1. Cl solute at the CSL-matched Mo(110)‖Ti(0001) interface, one solute atom per 1.05 nm², matched at 15:14 surface cells, rotated by 0.4°, Ti strained by 1.4% and -0.6%: RPBE (remark: not checked against measurements; an idealized interface, with no sites tried inside the Ti; the partner has distorted; a lower, rearranged form isn't counted) impurity segregation energy from substitutional solution in bulk molybdenum, energetically most favourable site (negative if bound) -1.63 eV
2. hydroxylated monoclinic ZrO2(-111), with 4.5 bridging OH per nm², reaction Hf(NMe2)4 → Hf(NMe2)3* + NMe2* (Hf(NMe2)4 = tetrakis(dimethylamido)hafnium), 1.33 nm² cell: rev-vdW-DF2//r2SCAN+rVV10 (remark: r2SCAN+rVV10 missed its lab check on barriers) energy of the transition state with respect to the separated reactants -1.17 eV
3. COOH adsorption on Ni-terminated δ-Ni₂Si(100), axes ordered b < a < c: rev-vdW-DF2 shortest O–Ni bond length between adsorbate and surface 1.97 angstrom, shortest C–Ni bond length between adsorbate and surface 1.90 angstrom, largest O-C bond length inside the adsorbate 1.34 angstrom, intramolecular O–H bond length of the adsorbed species 0.99 angstrom
4. Si(100)-(2×1), with one H on each dimer atom, etch step (*Ge)2(*SiH)SiH + HCl(g) → (*Ge)2SiHCl + *SiH2 (HCl breaking the Si-Si dimer bond; Ge in place of two of the site's Si neighbours), 1.18 nm² cell: r2SCAN+rVV10 (remark: this method missed its lab check on barriers) energy barrier from the adsorbed state 1.30 eV, E_TS − E_separated reactants 1.16 eV, energy barrier for the back reaction 2.13 eV, overall barrier (largest rise from any state to a later one) 1.30 eV
5. fragmentation of surface-bound Co(cyclo[CCHCHCHCH]) into Co and cyclo[CCHCHCHCH] adsorbates on silicon-terminated CoSi₂(111): harmonic transition-state theory on rev-vdW-DF2 (remark: this method missed its lab check on barriers; no saddle was found on the path) 200 °C forward rate constant, log10(k/s⁻¹) 3.5, 300 °C forward rate constant, log10(k/s⁻¹) 5.5, 400 °C forward rate constant, log10(k/s⁻¹) 6.9, log10 of the reverse rate constant in s⁻¹ at 300 °C, per site at unit coverages 9.0
6. gaseous SnCl3(NHMe), name: trichloro(methylamido)tin: ωB97X-D3(BJ) shortest center-to-ligand Sn-Cl distance 2.285 angstrom, longest Sn–Cl distance from the central atom to a ligand 2.299 angstrom, distance between Sn and N 1.981 angstrom, θ_min(Cl–Sn–Cl) 106 °, largest Cl–Sn–Cl bond angle 111 °, min ∠Cl-Sn-N 109 °
7. cyclo[C(CC)CCH(O)CHCHCH]_ads → cyclo[C(CC)CCH(O)CCHCH]_ads + H_ads at the molybdenum (111) surface: rev-vdW-DF2 d_TS(C-H), breaking bond 1.58 angstrom, abs(ν_imag) at the TS, rigid slab 1182 1/cm, Bader charge on the adsorbate in the transition state (net) -3.26 e, change in forward activation energy on including zero-point energy -0.23 eV
8. one Pb atom on free-standing monolayer graphene with a V2 defect singly H-terminated at all 4 rim sites: RPBE on r2SCAN+rVV10 geometries (remark: not checked against measurements) energy barrier for passing through the monolayer from the landing site 3.47 eV, trans-sheet penetration energy barrier measured from the deepest adsorption or binding site 3.54 eV
9. a-SiO₂ (4.1 Si-CH₃/nm²), reaction HfCl4 → HfCl3* + Cl* (opening one of the surface's Si-O bonds), 1.45 nm² cell, gas at 10 Pa: transition-state theory on ωB97M-V//r2SCAN+rVV10 (remark: r2SCAN+rVV10 missed its lab check on sticking probabilities; an unconfirmed saddle; may include the release of crowding strain; one patch of a glass that a learned potential made; the slab may have a lower form; with estimated vibrations) activation energy for reaction out of the adsorbed state from the Arrhenius equation at 250 °C 2.01 eV, log10 of the rate constant from the adsorbed state in s⁻¹ at 250 °C -6.2, common logarithm of the rate coefficient for the reverse process (per second) at 250 °C -9.5, log10 of the reaction probability at 250 °C -13.6
10. Sn-doped, O-deficient polar orthorhombic Pca2_1 HfO₂ with Sn on 3.12% of cation sites and uncompensated vacancies on 3.12% of O sites, stress-free, one quasi-random Hf31SnO62 cell: DFT (r2SCAN) (remark: not checked against measurements) B_VRH 206 GPa, G_H 109 GPa
11. C on O's site in a stack of amorphous HfO2 and amorphous SiO2 between TiN(001) electrodes with 1.7 more O per nm², 2.1 Å from the electrode's outer plane at interface 1 (with the amorphous HfO2), at a site bonded to 2 Hf + 1 Ti, 8.6×10¹³ per cm²: hybrid DFT (HSE06) (remark: one site in one model; includes a wider rearrangement of the stack; only its sign was checked against measurements) electron barrier shift (positive for an increase in effective work function) 0.00 eV
12. gaseous IrCp(thf)⁺, cation of: (cyclopentadienyl)(tetrahydrofuran)iridium: ωB97M-V//ωB97X-D3(BJ) multiplicity of the most stable spin state 2
13. Sb-doped puckered GeS monolayer, Sb on the Ge sublattice, free-standing: hybrid DFT (HSE06) (remark: such sites, shapes and spins missed their lab check) total magnetic moment (spin only) in charge state +1 0.0 μ_B, separation between the Sb atom and its closest neighbour, S, for q = +1 2.46 angstrom, Bader net charge on antimony in charge state +1 1.27 e, total magnetic moment (spin only) in charge state 0 1 μ_B, separation between the Sb atom and its closest neighbour, S, for q = 0 2.46 angstrom, Bader net charge on antimony in charge state 0 0.93 e
14. HCl/β-Si₃N₄(10-10) adsorption system with site densities of 4.5 per nm² for NH₂ and 4.5 per nm² for NH, coverage 0.76 per nm², intact: r2SCAN+rVV10 (remark: at best metastable, as a reacted form is lower in r2SCAN+rVV10) minimum non-bonding separation of adsorbate Cl from surface H 2.65 angstrom, largest change in d(Cl–H) from the free to the adsorbed molecule 0.004 angstrom
15. zinc-blende GeSi in F-43m, Znᵢ: DFT (r2SCAN) (remark: this charge state isn't settled) Bader charge on Zn for defect charge state q = +2 0.57 e, Bader charge on Zn for defect charge state q = 0 0.11 e
16. a (001) superlattice of perovskite SrTiO3 and SrHfO3, 1 and 1 cation planes in turn, stress-free, space group Pc, pseudocubic axes a ≤ b: PBEsol on r2SCAN+rVV10 geometries (remark: not checked against measurements; its symmetry isn't settled) average hafnium Born charge along a 5.76 e, mean Born effective charge Z*_bb of Hf 5.76 e, mean Hf Born charge Z* parallel to the c axis 6.47 e, average oxygen Born charge along a -2.84 e, mean Born effective charge Z*_bb of O -2.84 e, mean O Born charge Z* parallel to the c axis -2.96 e
17. ZrO₂:Sr (Pca2₁, 3.12% cation-site substitution, 1.56% of O sites vacant for charge balance), (001) film at 0% biaxial strain, one quasi-random Zr31SrO63 cell: DFT (r2SCAN) (remark: not checked against measurements) average low-frequency dielectric constant at constant strain 26.0, static relative permittivity ε_r along the film normal at constant strain 28.5, tr(ε_∞)/3 4.97, static dielectric constant along the long a axis at fixed strain 22.2, clamped static relative permittivity along b 27.4, static relative permittivity ε_r along the polar c-axis at constant strain 28.5
18. low-density a-InGaZnO₄ (ρ = 5.53 g/cm³), Ga atom (bonded to 5 O at 1.88 to 2.02 Å), defect-free, quenched sample 8: r2SCAN with semicore states (remark: such values missed their lab check; a learned potential made the glass) ⁷¹Ga C_Q -14.8 MHz
19. dissociation of adsorbed CCHCHCHC into adsorbed CHCHC and CHC on the Si-terminated TaSi₂(10-12) surface: optB88-vdW//rev-vdW-DF2 (remark: not checked against measurements; the surface itself rearranges) surface reaction energy ΔE, each adsorbate in its own cell -0.72 eV
20. bare monoclinic HfO2(001), etch step *HfBr2 + HBr(g) → *HfBr2-Br + H (on 1 O) (HBr splitting its H-Br bond; once the site has reacted with 2 HBr), 1.06 nm² cell: r2SCAN+rVV10 (remark: the surface is metastable, as it has a lower form) Bader charge on the reacting Hf atom in the transition state 2.61 e, Bader charge on the reacting O atom in the transition state -1.28 e, Bader charge on the reacting Br atom in the transition state -0.40 e, Bader charge on the reacting H atom in the transition state 0.35 e
21. cubic Rh (elemental rhodium) in Fm-3m, free-standing (110) nanofilm (thickness 0.27 nm), 2 atomic layers, 300 K, current along [001]: PBEsol + non-self-consistent spin-orbit coupling on rescaled r2SCAN geometries (remark: not checked against measurements) G_ball/W 4.76 G₀/nm, area-normalized ballistic conductance 1.38 ×10¹⁵ S/m², ballistic conductance per unit area normalised by its bulk value 0.588, electrical conductivity normalized to the bulk value for the same constant relaxation time 0.294
22. Mn segregant at the Al-terminated Rh(111)/α-Al₂O₃(0001) coincidence interface, most stable site, one solute atom per 0.75 nm², matched at 3:1 surface cells, rotated by 30°, Al2O3 strained by -2.2% and -2.2%: DFT (r2SCAN) (remark: an idealized interface, with no sites tried inside the Al2O3; the host has moments that may be an artifact) minimum Mn-Rh distance from the solute 2.65 angstrom, magnetic moment of the Mn solute (Hirshfeld) 3.63 μ_B, Voronoi volume of the Mn solute 13.4 Å^3
23. WOCl* → WCl* + O* on W(110): harmonic transition-state theory on optB88-vdW//rev-vdW-DF2 (remark: the same calculation in rev-vdW-DF2 missed its lab check on barriers) 200 °C forward rate constant, log10(k/s⁻¹) 2.9, 300 °C forward rate constant, log10(k/s⁻¹) 4.8, 400 °C forward rate constant, log10(k/s⁻¹) 6.1, log10 of the reverse rate constant in s⁻¹ at 300 °C, per site at unit coverages 4.7
24. cubic RuAl (ruthenium monoaluminide) in Pm-3m, under a constant hydrostatic tension of 2 GPa, in tension along [100], other stresses relaxed, stress and strain counted from the hydrostatic state: DFT (r2SCAN) volume change at 15% tensile strain 6.1 %, volume change at 16.4% tensile strain 6.6 %, volume change at 17.5% tensile strain 6.8 %, volume change at 18.1% tensile strain 6.8 %, volume change at 18.8% tensile strain 6.7 %, volume change at 20% tensile strain 6.7 %
25. amorphous In-Ga-O with In:Ga = 1:1, Ga atom (bonded to 4 O; to 5 O without the defect; 2.72 Å from the defect) at an O vacancy (charge 0; the missing O was bonded to 1 In and 3 Ga; nearest metals In at 1.5 Å, Ga at 1.6 Å, Ga at 2.7 Å, Ga at 2.7 Å and Ga at 3.1 Å): DFT (r2SCAN) (remark: such values missed their lab check; a learned potential made the glass; includes a lasting rearrangement of the glass; the sign means little, as η is near 1) ⁷¹Ga C_Q 15.2 MHz, asymmetry η_Q of the quadrupole coupling tensor 0.98
26. anatase (titanium(IV) oxide), F_O-Y_Ti, charge 0, atom: O with 2 Ti at 1.91 to 1.92 Å and 1 Y at 2.23 Å, 2.2 Å from the defect: r2SCAN ΔSCF (remark: such values missed their lab check) change in oxygen 1s binding energy from its perfect-crystal value -0.26 eV, initial-state contribution to the O 1s core-level shift relative to the perfect crystal -0.31 eV, screening contribution to the O 1s binding-energy shift with respect to the pristine crystal 0.05 eV
27. hexagonal YAl₃ in P6₃/mmc, migration of a lattice Al atom into a neighboring V_Al site, 2.78 Å jump with fractional vector 0.14, -0.14, 0.5: LAK + a wind-force scattering model (remark: the same calculation in r2SCAN missed its lab check; its sign is often wrong in transition metals) wind effective charge–resistivity product K for current along the hop direction (negative if the atom is pushed with the electrons) -207 μΩ-cm
28. orthorhombic CuS₂ (copper disulphide) in Pnnm, (101) top surface, current in that plane and perpendicular to [010], single crystal with fully diffuse surfaces: r2SCAN + a Boltzmann size-effect model (remark: not checked against measurements; its bulk resistivity comes from a calculation that missed its lab check) thin-film resistivity at 295 K and 5 nm thickness 29.6 μΩ-cm, thin-film resistivity at 295 K and 10 nm thickness 24.5 μΩ-cm, thin-film resistivity at 295 K and 20 nm thickness 22.0 μΩ-cm
29. IrF₆* + SiI₃* → IrF₅* + SiFI₃* on the Si-terminated IrSi(011) surface (b < a < c): r2SCAN+rVV10//rev-vdW-DF2 (remark: this method puts whole depositions too far uphill) surface reaction energy ΔE, each adsorbate in its own cell -0.95 eV
30. gaseous LaI2⁻, singlet, anion of: lanthanum diiodide: ωB97X-D3(BJ) Hirshfeld partial charge on lanthanum -0.16 e, Hirshfeld (stockholder) charge of each I atom -0.42 e
31. the aqueous cleavage of the Si-O bond of Si(OH)3-OSiH3 (a cluster model of SiO2) by acetic acid, 3 further explicit waters, etchant at 1 mol/L, associative path: ωB97M-V/SMD//B3LYP-D4 (remark: this method missed its lab check) gas-phase electronic energy term in the Gibbs free energy barrier ΔG‡ at 25 °C 2.1 kJ/mol, continuum solvation term of the activation Gibbs energy ΔG‡ at 25 °C 2.0 kJ/mol, ZPE contribution to ΔG‡ at 25 °C 13.9 kJ/mol, thermal enthalpy contribution to the Gibbs free energy of activation at 25 °C -6.5 kJ/mol, −TΔS‡ at 25 °C 67.7 kJ/mol
32. ZrO₂:Ca (Pca2₁, 9.38% cation-site substitution, 4.69% of O sites vacant for charge balance), stress-free, one quasi-random Zr29Ca3O61 cell, lowest unconstrained path found for polarization reversal in 32 formula units: r2SCAN+rVV10 (remark: the polar phase is strongly distorted) transition-state volume per cation 34.47 Å^3, calculated band gap E_g (at the transition state) 3.96 eV